At the rev-vdW-DF2 level, CCHCCHC* → CCHC* + CHC* on TiSi(210) (Si-term., b < c < a) (remark: this method missed its lab check; the barrier may be too low, as DFT didn't follow the whole path) shows an activation energy from the adsorbed reactant of 1.29 eV. At the RPBE//rev-vdW-DF2 level, HF* → F* + H* on Si/Ti-terminated Ti$_5$Si$_3$(0001) (remark: the program warned about an electronic state) shows an activation energy from the adsorbed reactant of 0.05 eV and an energy of the activated complex relative to the reactant in the gas phase of -0.21 eV. At the r2SCAN+rVV10//rev-vdW-DF2 level, the reaction Rh(cyclo[CH2CHCHCHCHCH])(MeCp)* → Rh(MeCp)* + cyclo[CH2CHCHCHCHCH]* on Rh(111) (remark: the same calculation in rev-vdW-DF2 missed its lab check; the barrier may be too low, as DFT didn't follow the whole path; the barrier may be far too high, as the path may not begin at the reactant's lowest pose; the slab's lower magnetic state isn't used) shows an activation energy from the adsorbed reactant of 0.67 eV. At the rev-vdW-DF2 level, the reaction PH3* → PH2* + H* on Ni/Si-terminated NiSi(010) (axes b < a < c) (remark: this method missed its lab check) shows an activation energy from the adsorbed reactant of 0.42 eV and an energy of the activated complex relative to the reactant in the gas phase of -0.60 eV. At the r2SCAN+rVV10//rev-vdW-DF2 level, the reaction cyclo[CCCH(O)CHCHCH]* → cyclo[CCCCH(O)CHCH]* + H* on Mo(321) (remark: the same calculation in rev-vdW-DF2 missed its lab check) shows an activation energy from the adsorbed reactant of 0.98 eV. At the optB88-vdW//rev-vdW-DF2 level, the splitting of surface-bound MoO(OH) into surface-bound MoO$_2$ and one hydrogen adatom on the molybdenum/silicon-terminated (110) face of tetragonal MoSi$_2$ (remark: the same calculation in rev-vdW-DF2 missed its lab check) shows an activation energy from the adsorbed reactant of 0.93 eV. At the optB88-vdW//rev-vdW-DF2 level, the reaction Ru(cymene)(chd)* → Ru(cyclo[C(CH(CH3)2)CHCHC(CH2)CHCH])(chd)* + H* on Ru(0001) precovered with 0.6 cymene per nm² (1.59 nm² cell, chd: 1,3-cyclohexadiene, cymene: p-cymene) (remark: the same calculation in rev-vdW-DF2 missed its lab check on clean surfaces' barriers) shows an activation energy from the adsorbed reactant of 0.49 eV and a transition-state energy relative to that on the clean surface, both referenced to the gas phase of 0.31 eV. At the RPBE//rev-vdW-DF2 level, H abstraction from adsorbed SiHOC(CH$_3$)(CHC(CH$_3$)(O)), giving SiOC(CH$_3$)(CHC(CH$_3$)(O))* + H*, on Ir(111) shows an activation energy from the adsorbed reactant of 0.42 eV. According to rev-vdW-DF2, the reaction Al(CH3)ClF* → Al(CH3)Cl* + F* on Al/Rh-terminated RhAl(110) (remark: this method missed its lab check) has an activation energy from the adsorbed reactant of 0.77 eV and an energy of the activated complex relative to the reactant in the gas phase of -1.13 eV. According to RPBE//rev-vdW-DF2, the reaction HN(CH3)2* → CH3NHCH2* + H* on Ni(111) has an activation energy from the adsorbed reactant of 1.05 eV and an energy of the activated complex relative to the reactant in the gas phase of 0.76 eV. At the r2SCAN+rVV10//rev-vdW-DF2 level, the loss of one O atom from adsorbed CH$_3$CCHC(CH$_3$)O to the Co/Si-terminated CoSi(100) surface, leaving CH$_3$CCHCCH$_3$* and O* (remark: the same calculation in rev-vdW-DF2 missed its lab check; the energy of spin polarization is rev-vdW-DF2's; the slab's lower magnetic state isn't used) shows an activation energy from the adsorbed reactant of 0.60 eV. At the optB88-vdW//rev-vdW-DF2 level, the reaction Ti(N(CH3)2)2(NH)Cl* → Ti(N(CH3)2)2(NH)* + Cl* on N/Ti-terminated TiN(100) (remark: the same calculation in rev-vdW-DF2 missed its lab check) shows an activation energy from the adsorbed reactant of 1.08 eV. At the rev-vdW-DF2 level, the reaction SiF2I* → SiFI* + F* on Si/Ti-terminated C54-TiSi2(131) (axes a < b < c) (remark: this method missed its lab check) shows an activation energy from the adsorbed reactant of 0.64 eV. According to optB88-vdW//rev-vdW-DF2, the reaction cyclo[CH2CH2CH2CH2CH2]* → cyclo[CH2CH2CH2CH2CH]* + H* on Al-terminated γ-TiAl(110) (remark: the same calculation in rev-vdW-DF2 missed its lab check) has an activation energy from the adsorbed reactant of 1.48 eV and an energy of the activated complex relative to the reactant in the gas phase of 1.04 eV. At the rev-vdW-DF2 level, the reaction Ni(CH3)Cl* → NiCl* + CH3* on Al/Ni-terminated NiAl(110) (remark: this method missed its lab check) shows an activation energy from the adsorbed reactant of 0.59 eV. At the RPBE//rev-vdW-DF2 level, the reaction Ir(Me-amd)(CO)2* → Ir(CH3NC(CH3)NCH2)(CO)2* + H* on Al/Ir-terminated IrAl(110) (Me-amd: N,N'-dimethylacetamidinate) shows an activation energy from the adsorbed reactant of 0.54 eV and an energy of the activated complex relative to the reactant in the gas phase of -0.39 eV. At the optB88-vdW//rev-vdW-DF2 level, the reaction CH2OH* → HCHO* + H* on Hf/N-terminated HfN(100) (remark: the same calculation in rev-vdW-DF2 missed its lab check; the program warned about an electronic state) shows an activation energy from the adsorbed reactant of 0.67 eV. At the optB88-vdW//rev-vdW-DF2 level, the reaction Ru(tmm)(CO)3* → Ru(CO)3* + tmm* on Ru/Si-terminated CsCl-type RuSi(110) (tmm: trimethylenemethane) (remark: the same calculation in rev-vdW-DF2 missed its lab check; the saddle is mainly another motion than the bond's breaking) shows an activation energy from the adsorbed reactant of 1.49 eV and an energy of the activated complex relative to the reactant in the gas phase of 0.93 eV. According to optB88-vdW//rev-vdW-DF2, the elementary step cyclo[C(CH$_3$)(SiCl)CHCHCHCH]* → cyclo[C(CH$_3$)(Si)CHCHCHCH]* + Cl* over Si-terminated PtSi(011) (lattice parameters b < a < c) (remark: the same calculation in rev-vdW-DF2 missed its lab check; the surface itself rearranges) has an activation energy from the adsorbed reactant of 0.36 eV. According to rev-vdW-DF2, CF$_3$C(O)$_2$CHC(CF$_3$)O* dissociation into CHC(CF$_3$)O* and CF$_3$C(O)O* on Cu(111) (remark: this method missed its lab check) has an activation energy from the adsorbed reactant of 0.67 eV. According to optB88-vdW//rev-vdW-DF2, CH$_3$NC(CH$_3$)N* → CH$_3$CNCH$_3$* + N* on the Sc/Si-terminated ScSi(010) surface (lattice constants c < a < b) (remark: the same calculation in rev-vdW-DF2 missed its lab check; the program warned about an electronic state) has an activation energy from the adsorbed reactant of 1.04 eV. According to rev-vdW-DF2, the splitting of surface-bound Ir(C$_2$H$_4$) into one iridium adatom and adsorbed C$_2$H$_4$ on the silicon-terminated (011) face of IrSi (unit-cell edges b < a < c) (remark: this method missed its lab check) has an activation energy from the adsorbed reactant of 1.33 eV. According to r2SCAN+rVV10//rev-vdW-DF2, the reaction WO2Br2* → WO2Br* + Br* on W(110) (remark: the same calculation in rev-vdW-DF2 missed its lab check; a bond is so stretched that an adsorbate may be little more than its pieces) has an activation energy from the adsorbed reactant of 0.38 eV. At the optB88-vdW//rev-vdW-DF2 level, the reaction CHNH* → CH* + NH* on Si-terminated TaSi2(10-12) (remark: the same calculation in rev-vdW-DF2 missed its lab check) shows an activation energy from the adsorbed reactant of 0.51 eV. According to rev-vdW-DF2, the fragmentation of adsorbed CCHCHCHC into CHCHC and CHC adspecies on Al-terminated Al$_3$Ti(110) (remark: this method missed its lab check) has an activation energy from the adsorbed reactant of 1.22 eV. At the rev-vdW-DF2 level, the reaction CH3NCH* → CH3N* + CH* on Si-terminated NbSi2(10-12) (remark: this method missed its lab check) shows an activation energy from the adsorbed reactant of 0.65 eV. According to r2SCAN+rVV10//rev-vdW-DF2, the reaction Al(CH3CH(CH2)CH3)2(N(CH3)2)* → Al(CH3CH(CH2)CH3)2* + N(CH3)2* on Al-terminated Al3Ta(110) (remark: the same calculation in rev-vdW-DF2 missed its lab check) has an activation energy from the adsorbed reactant of 0.81 eV and an energy of the activated complex relative to the reactant in the gas phase of -1.47 eV. At the rev-vdW-DF2 level, scission of surface-bound Co(CO)(NO) into surface-bound Co(NO) and CO on the Al/Co termination of CoAl(110) (remark: this method missed its lab check) shows an activation energy from the adsorbed reactant of 0.35 eV. At the r2SCAN+rVV10//rev-vdW-DF2 level, the reaction CN* → C* + N* on Al-terminated θ-CuAl2(001) (remark: the same calculation in rev-vdW-DF2 missed its lab check; the surface itself rearranges) shows an activation energy from the adsorbed reactant of 1.66 eV. According to RPBE//rev-vdW-DF2, the reaction cyclo[CH(Si)CHCHCHCH]* → (Cp)* + Si* on Si-terminated NiSi2(111) has an activation energy from the adsorbed reactant of 0.70 eV. At the RPBE//rev-vdW-DF2 level, the reaction CH* → C* + H* on Al-terminated RuAl(100) (remark: the barrier may be too low, as DFT didn't follow the whole path) shows an activation energy from the adsorbed reactant of 1.62 eV.